When a surface O atom (bonded to O and 3 La; 2.6 Å below the adsorbate-free surface's top heavy atom) beside reacted Cl2 (split into 2 × Cl (on La)) on hydroxylated h-La2O3(0001) with 10.0 OH nm⁻² (coverage = 0.83/nm2) is calculated with r2SCAN on r2SCAN+rVV10 geometries (remark: one of several forms of this termination; the surface is metastable, as it has a lower form; other products may be lower), the Bader charge of O (ground state) is -0.73 e. When Pd_Sn in rutile SnO2 (P42/mnm) (μ_tot(q = +1) = 1 μB, μ_tot(q = 0) = 0 μB) is calculated with HISS + one-dimensional multiphonon theory with HSE06 coupling (remark: other routes probably dominate; depends on where the coupling is taken; such values missed their lab check badly, and real capture can be far faster), the direct multiphonon capture cross-section at 300 K (hole capture at charge 0) is 1.7e-17 cm². When an O atom (bonded to 2 Ga and 2 Zn; to 1 Ga and 2 Zn without the defect; 3.80 Å from the defect) at an O vacancy with one H 2.5 Å away (charge -1; as H on metal; the missing O was bonded to 2 Ga and 2 Zn; the metals nearest to the vacant site are Zn at 1.6 Å, Ga at 2.1 Å, Ga at 2.2 Å, Zn at 2.4 Å and Ga at 3.6 Å) in amorphous Ga-Zn-O with Ga:Zn = 2:1 is calculated with HSE06 on r2SCAN geometries (remark: such values missed their lab check; a learned potential made the glass; metals trap two of the electrons), the quadrupole coupling C_Q of ¹⁷O is -3.34 MHz. When the reaction SiH3* + H* → SiH2* + H2(g) (elimination from an adsorbed fragment; the group's H leaves with the other site's H) at two bonded surface atoms (In-H and N-SiH3) on otherwise unpassivated InN(10-10) surface (cell cross-section 1.61 nm² parallel to the surface) is calculated with r2SCAN+rVV10 (remark: not checked against measurements; no saddle was found), the activation barrier is 2.17 eV. We ran RPBE on diffusion of the interstitial H along the (103)[010] symmetric tilt grain boundary in C11b WSi2 (remark: not checked against measurements) and found that its migration barrier (along [010]) is 0.25 eV, its migration barrier (along [-301]) is 0.73 eV, its migration barrier in the easiest direction minus the bulk's is -0.07 eV and its migration barrier in the easiest direction minus the bulk's, plus the segregation energy is -0.25 eV. When As substituting for one Ni atom 5.2 Å beneath the (100) surface of ferromagnetic Ni is calculated with rev-vdW-DF2, the height of As above the clean surface's top atoms is -5.17 Å, the displacement of As from the lattice site is 0.02 Å, the distance from As to the nearest Ni is 2.48 Å, the Bader charge of As is -0.03 e, the change in the slab's magnetic moment is -2.3 μB and the largest displacement of a host atom is 0.05 Å. When Cu_i diffusion in Ni3 Si1 (Pm-3m) is calculated with r2SCAN, the Bader charge of Cu (in the lowest state) is 0.10 e, the magnetic moment of Cu (in the lowest state) is 0.01 μB, the relaxation volume (in the lowest state) is 20.0 Å³, the shortest Cu-Ni distance (in the lowest state) is 2.47 Å and the shortest Cu-Si distance (in the lowest state) is 2.57 Å. We ran r2SCAN on r2SCAN+rVV10 geometries on a Cl atom (bonded to Ti; one of 2 alike) of intact adsorbed TiCl4 on clean (001)-oriented monoclinic HfO2 surface (coverage = 0.95/nm2) (remark: the surface is metastable, as it has a lower form; at best metastable, as a reacted form is lower) and found that its Bader charge of Cl (ground state) is -0.53 e, its Bader charge of Cl (with the core hole, counting its charge) is 0.11 e, its adsorbate's gain of Bader electrons with the core hole (which overstates the charge transfer) is 0.24 and its range of the initial-state Cl 2p3/2 shifts over the like atoms (highest less lowest) is 0.27 eV. When the gas-phase dissociative ionization e⁻ + Co(C2Me2)(CO)2(NO) → Co(C2Me2)(CO)2 + NO⁺ + 2 e⁻ (C2Me2: 2-butyne) is calculated with PBE0-D3(BJ)//ωB97X-D3(BJ) (remark: not checked against measurements), the thermochemical threshold energy at 0 K is 10.60 eV. We ran one-shot HSE06 on r2SCAN+rVV10 orbitals and geometries on a substrate-free (001) film of beta-Ga2O3 (C2/m) made up of 6 cationic layers (2 Cl for each of 1 O removed from each face per 37 Å² cell, 2×1, Miller indices referred to a 12.2 × 3.0 × 5.8 Å cell) (remark: not checked against measurements; the k-mesh can miss a band edge) and found that its ionisation energy (mean of both faces) is 9.11 eV, its electron affinity (mean of both faces) is 5.03 eV and its calculated band gap (counting any surface states) is 4.07 eV. When an adatom of Ni on free-standing puckered monolayer GeSe is calculated with r2SCAN+rVV10 + spin-orbit coupling (remark: depends on the cell's size; an unsure charge correction; such values missed their lab check), the transition level above valence band (+2/+1) is -0.52 eV, the transition level below conduction band (+2/+1) is 2.09 eV and the transition level relative to the vacuum level (+2/+1) is -5.49 eV. When Bi on Si's site next to interstitial F in diamond cubic Si (Fd-3m) (in its lowest form at each charge) is calculated with HSE06 (remark: the pair may not be bound), the relaxation volume (charge +2, Fermi level at the valence band top) is 29.1 Å³, the relaxation volume (charge +2, Fermi level at the conduction band bottom) is 23.4 Å³, the slope of the formation energy with tensile biaxial strain in the (001) plane (charge +2, Fermi level at the valence band top, minimum over orientations) is -228 meV/%, the slope of the formation energy with tensile biaxial strain in the (001) plane (charge +2, Fermi level at the valence band top, maximum over orientations) is -217 meV/%, the slope of the formation energy with tensile strain under uniaxial stress along [110] (charge +2, Fermi level at the valence band top, minimum over orientations) is -150 meV/% and the slope of the formation energy with tensile strain under uniaxial stress along [110] (charge +2, Fermi level at the valence band top, maximum over orientations) is -62 meV/%. We ran r2SCAN ΔSCF on an O atom (neighbours Zn at 1.92 Å (which has 5 O), Zn at 1.94 Å (4 O), Ga at 1.95 Å (4 O), Zn at 2.02 Å (4 O); 3.64 Å from the defect) at interstitial H (charge -1; as H on metal; nearest metals Zn at 1.6 Å, Ga at 1.7 Å, Ga at 3.1 Å, Zn at 3.2 Å and Zn at 3.4 Å) in amorphous Ga-Zn-O with Ga:Zn = 1:5 (remark: not checked against measurements; a learned potential made the glass; usually not the lowest form at this charge; without the cell's charged background, about 0.2 eV higher per unit of positive charge) and found that its core-level O 1s binding-energy shift (relative to its element's mean in the defect-free film) is -0.05 eV. We ran HSE06 ΔSCF on r2SCAN+rVV10 geometries on a C atom (in C4H10N; bonded to 2 H, N and C; one of 2 alike) of reacted SiH2(NEt2)2 (split into C4H12NSi (on O) and C4H10N (on Si)) on dehydrated amorphous SiO2 surface exposing strained silicon atoms and bearing 1.4 free OH groups per square nanometer (coverage = 0.69/nm2) (remark: not checked against measurements; one small patch, and a learned potential made the glass; the surface is metastable, as it has a lower form; other products may be lower) and found that its core-level C 1s binding-energy shift (relative to C bonded to 2 H, N and C in gaseous SiH2(NEt2)2) is 0.06 eV. We ran HSE06 band edges on the r2SCAN+rVV10 line-up on a short-circuited Au(001)/wurtzite Al0.67Sc0.33N(0001)/Au(001) capacitor (8 cation layers thick, ordered alloy with minority cations in zigzag chains, fcc Au strained to match the film, abrupt interfaces, single domain) (remark: this method missed its lab check) and found that its electron barrier (interface that the polarization points away from) is 2.36 eV, its electron barrier (interface that the polarization points toward) is 1.75 eV, its hole barrier (interface that the polarization points away from) is 1.64 eV and its hole barrier (interface that the polarization points toward) is 2.25 eV. When Ca-Ti co-doped h-BN-like AlN (8.33% Ca, 8.33% Ti of cation sites), constrained to be planar (epitaxially strained to the (0001) plane of the wurtzite phase at +1% biaxial strain, single Al40Ca4Ti4N48 SQS) is calculated with PBEsol (remark: not checked against measurements), the energy relative to the wurtzite film is 254.4 meV per formula unit. When a Zn atom (bonded to 3 O; to 4 O without the defect; 2.33 Å from the defect) at an O vacancy (charge 0; the missing O was bonded to 1 In and 3 Zn; nearest metals Zn at 1.6 Å, Zn at 2.1 Å, Zn at 2.3 Å, In at 2.6 Å and Zn at 3.3 Å) in amorphous In-Zn-O with In:Zn = 1:5 is calculated with r2SCAN (remark: such values missed their lab check; a learned potential made the glass), the quadrupole coupling C_Q of ⁶⁷Zn is 52.3 MHz and the field-gradient asymmetry η is 0.64. When Ta_Al in corundum (Al2O3) (neutral defect with 2 unpaired electrons) is calculated with r2SCAN, the displacement of Ta from the lattice site is 0.08 Å. We ran RPBE on r2SCAN geometries on calcium diffusion via vacancies in Al1 Ru1 (Pm-3m) (at a Ru lattice site with a paired Ru vacancy, rich limits bounded by the pure elements or by spontaneously forming vacancies, no competing compounds included) (remark: the same calculation in r2SCAN missed its lab check; an upper bound; diffusion in real samples may be far faster) and found that its activation energy of diffusion with equilibrium vacancies (Ru-rich) is 3.36 eV and its activation energy of diffusion with equilibrium vacancies (Al-rich) is 2.09 eV. When the reaction Si2H6* + F* → SiH3SiH2* + HF* on Ru/Si-terminated CsCl-type RuSi(110) precovered with 12.3 F per nm² (0.97 nm² of surface per periodic cell) is calculated with harmonic transition-state theory on optB88-vdW//rev-vdW-DF2 (remark: the same calculation in rev-vdW-DF2 missed its lab check on clean surfaces' barriers; the surface itself rearranges; the layer rearranges into a lower form than its reference; an adsorbed state may be short-lived; it may split as it lands; the layer has a lower arrangement that the search missed; may include a further rebuilding of the surface; only an estimate, as no saddle converged), the log10 of the forward rate constant in s⁻¹ (200 °C, per site at unit coverages) is -5.3, the log10 of the forward rate constant in s⁻¹ (300 °C, per site at unit coverages) is -2.6 and the log10 of the forward rate constant in s⁻¹ (400 °C, per site at unit coverages) is -0.7. When an N atom (in C4H13N2Si; bonded to 2 C and Si) of the adsorbed product of the step O-H* + SiH(NMe2)3 → O-SiH(NMe2)2* + HNMe2 on Ge(100)-(2×1):H,OH with one of each on every dimer and all OH along the same edge of the row (coverage = 0.78/nm2) is calculated with r2SCAN ΔSCF on r2SCAN+rVV10 geometries (remark: not checked against measurements; the product may have lower forms), the core-level N 1s binding-energy shift (relative to N bonded to 2 C and Si in gaseous SiH(NMe2)3) is -0.75 eV, the initial-state part of the N 1s shift (relative to N bonded to 2 C and Si in gaseous SiH(NMe2)3) is 0.54 eV and the final-state (screening) part of the N 1s shift (relative to N bonded to 2 C and Si in gaseous SiH(NMe2)3) is -1.29 eV. When *CH3OH → *CH2OH + *H on Ru(10-15) predosed with oxygen to 8.9 atoms nm⁻² (1.35 nm² of surface per periodic cell) is calculated with harmonic transition-state theory on RPBE//rev-vdW-DF2 (remark: the layer rearranges into a higher form than its reference, and a lower one may exist; the search may have missed a lower arrangement of the layer), the log10 of the forward rate constant in s⁻¹ (200 °C) is 3.2, the log10 of the forward rate constant in s⁻¹ (300 °C) is 4.7, the log10 of the forward rate constant in s⁻¹ (400 °C) is 5.8 and the log10 of the backward rate constant in s⁻¹ (300 °C, per site at unit coverages) is 11.6. We ran CCSD(T)//ωB97X-D3(BJ) on the reaction of TaCl4I with HI to form TaCl3I2 and HCl in the gas phase (remark: the same calculation in ωB97M-V missed its lab check on transition metals' reaction enthalpies) and found that its reaction enthalpy at 298 K is 7.0 kJ/mol. When the etch step *In + *PH2 + HBr(g) → *In-Br + PH3(g) (HBr turning PH2 into PH3; once the site has reacted with 2 HBr) on InP(110) at zero adsorbate coverage (simulation cell with a 1.47 nm² cross-section parallel to the surface) is calculated with HSE06-D3(BJ)//r2SCAN+rVV10 (remark: not checked against measurements; a better way to the gas may need less; the reference surface relaxed to a lower form), the desorption energy of the gaseous product is 1.34 eV. We ran LAK on r2SCAN geometries on Al-doped Zn2SnO4 (P4122), 12.5% Al_Zn, 3.1×10²¹ cm⁻³ (periodic supercell, dopant charge state q = 0, site next to 6 O, undoped r2SCAN cell parameters, SOC not included) (remark: not checked against measurements) and found that its number of free electrons per dopant is 1. When Li diffusion in fcc Rh (bulk) is calculated with RPBE (remark: the same calculation in r2SCAN missed its lab check), the energy of the substitutional Li above the most stable state of Li there is 0.00 eV, the energy of the pair of substitutional Li and a vacancy on Rh sites above the most stable state of Li there is 1.68 eV and the energy of the Li interstitial or interstitialcy above the most stable state of Li there is 3.04 eV. When the elementary step CH2CH2NCH2* + * → CH2CHNCH2* + H* on Ni2Al3(10-11) with Al termination is calculated with harmonic transition-state theory on r2SCAN+rVV10//rev-vdW-DF2 (remark: the same calculation in rev-vdW-DF2 missed its lab check on barriers), the log10 of the forward rate constant in s⁻¹ (200 °C) is 9.6, the log10 of the forward rate constant in s⁻¹ (300 °C) is 10.2, the log10 of the forward rate constant in s⁻¹ (400 °C) is 10.6 and the log10 of the backward rate constant in s⁻¹ (300 °C, per site at unit coverages) is 6.4. We ran PBEsol on randomly distributed W_Ni substitutional defects in Ni1 Si1 (Pnma) (12.0 defects per 100 lattice sites, i.e. 24% of the Ni sublattice) (remark: a cell changed shape, which a film might not allow) and found that its shortest distance from W to the nearest W is 2.58 Å, its shortest distance from W to the nearest Ni is 2.61 Å, its shortest distance from W to the nearest Si is 2.35 Å, its shortest distance from Ni to the nearest Ni is 2.48 Å, its shortest distance from Ni to the nearest Si is 2.20 Å and its shortest distance from Si to the nearest Si is 2.40 Å. We ran HSE06 on r2SCAN+rVV10 geometries on tetragonal (P42/nmc) Hf0.5Zr0.5O2 co-doped with 3.12 at.% Ca and 3.12 at.% W (cation basis) (zero pressure, one Hf15Zr15CaWO64 SQS) (remark: not checked against measurements) and found that its calculated band gap (counting any defect levels) is 4.31 eV. When the transition state for the gas-phase ligand-exchange reaction TaBr5 + BCl3 → TaBr4Cl + BBrCl2 (2-step reaction in the singlet state, step 2) is calculated with ωB97X-D3(BJ), the Ta-Br distance (bond that the reaction breaks) is 2.81 Å, the Ta-Br Mayer bond order (bond that the reaction breaks) is 0.42, the B-Cl distance (bond that the reaction breaks) is 2.43 Å, the B-Cl Mayer bond order (bond that the reaction breaks) is 0.31, the Ta-Cl distance (bond that the reaction forms) is 2.40 Å and the Ta-Cl Mayer bond order (bond that the reaction forms) is 0.88. We ran RPBE on intragranular diffusion of Hf in bulk Ir (remark: the same calculation in r2SCAN missed its lab check) and found that its energy of the substitutional Hf above the most stable state of Hf there is 0.00 eV and its energy of the pair of substitutional Hf and a vacancy on Ir sites above the most stable state of Hf there is 1.42 eV. We ran LC-ωPBE-D3(BJ)/SMD//B3LYP-D4 on the Si-Si bond-breaking attack of HF2⁻(aq) on the SiH2(SiH3)-SiH3 cluster model of silicon (2 additional explicit water molecules, 1 M etchant, associative mechanism) (remark: this method missed its lab check; in ωB97M-V/SMD it lies below a neighboring minimum, so is no barrier from that side) and found that its Gibbs energy of the second transition state relative to the separated reactants (Si-Si breaks, 25 °C) is 108.4 kJ/mol.